Simulation summary

Q: What does LDA give for ZrSi3S8 in P-3m1 (remark: doubtful: it includes the strain energy of another functional's geometry)?
A: The formation energy per atom is -0.9 eV atom⁻¹.

Task: estimate the r²SCAN+rVV10 result for Co4BC in Fdd2, No. 43 (remark: doubtful: the cell's symmetry or starting geometry may have kept it from a lower structure).
Answer: formation energy per atom 0.2 eV atom⁻¹